Calculated properties

| Crystal | System | Method | Remark | Result |
|---|---|---|---|---|
| model SiOCH: methylated a-SiO2, 2.8 Si-CH3 nm⁻², 1.4 OH nm⁻² | HCl adsorbed on a full inhibitor layer of acetic acid (bound by AcOH + OH* → C2H3O2* + H2O; 0.7 per nm²), 1.45 nm² cell | HSE06-D3(BJ)//r²SCAN+rVV10 | r2SCAN+rVV10 missed its lab check on layers' densities and losses; one patch of a glass that a learned potential made; the slab may have a lower form | adsorption energy of the intact molecule, negative when bound -0.39 eV |
| amorphous HfO2 with 6.7 OH per nm² | reaction O-H* + HfCpCl3 → O-HfCl3* + CpH (HfCpCl3 = trichloro(cyclopentadienyl)hafnium) at a full inhibitor layer of acetylacetone (enol) (bound by Hacac + OH* → C5H7O2* + H2O; 3.3 per nm²), less one molecule per cell,, 1.19 nm² cell, gas at 10 Pa | transition-state theory on rev-vdW-DF2//r²SCAN+rVV10 | not checked against measurements; one patch of a glass that a learned potential made; with estimated vibrations | log10(k/s⁻¹) from the adsorbed state at 250 °C -1.8 |